DFT results

compound; system; theory; remark; result
bare Cu(111); "reaction [C7H5O2]* + HfCl4 → Cl* + [C7H5O2]HfCl3* at a full inhibitor layer of benzoic acid (bound by PhCOOH → C7H5O2* + ½ H2; 5.4 per nm²), less one molecule per cell,, 1.48 nm² cell"; rev-vdW-DF2//r2SCAN+rVV10; not checked against measurements; energy of the adsorbed products relative to the separated reactants -0.73 eV
non-crystalline HfO2 with 6.7 surface OH groups per square nanometer; "reaction O-H* + HfCp(NMe2)3 → O-Hf(C5H5)(NMe2)2* + HNMe2 (HfCp(NMe2)3 = (cyclopentadienyl)tris(dimethylamido)hafnium) at a full inhibitor layer of trimethoxy(phenyl)silane (bound by SiPh(OMe)3 + H* → SiC8H11O2* + CH4O; 2.5 per nm²), less one molecule per cell,, 1.19 nm² cell"; r2SCAN+rVV10; "not checked against measurements; a surface atom is drawn up, over an unknown barrier; one patch of a glass that a learned potential made; the reference layer relaxed to a lower form"; "energy of the adsorbed products relative to the separated reactants -0.77 eV; reaction energy from the separated reactants to the separated products -0.45 eV"
Ru(0001) + (2×2)-O_hcp at θ = 1/4; "reaction Ru(EtCp)2 → C14H17Ru* + H* (by C-H scission, with the H going to the surface's O; Ru(EtCp)2 = bis(ethylcyclopentadienyl)ruthenium) at a full inhibitor layer of (dimethylamino)trimethylsilane (bound by SiMe3(NMe2) → SiC3H9* + C2H6N*; 1.1 per nm²), 1.76 nm² cell"; optB88-vdW//r2SCAN+rVV10; "not checked against measurements; the inhibitors move aside, over an unknown barrier"; energy of the adsorbed products relative to the separated reactants 0.77 eV
TiN(111) surface with 1 ML of NH at the lattice positions of the next N layer; reaction N-H* + MoOCl4 → N-MoOCl3* + HCl, 0.93 nm² cell; r2SCAN+rVV10; "not checked against measurements; the path was followed in a higher electronic state"; "energy of the adsorbed products relative to the separated reactants -1.39 eV; desorption energy E_des of the gas-phase product 0.46 eV"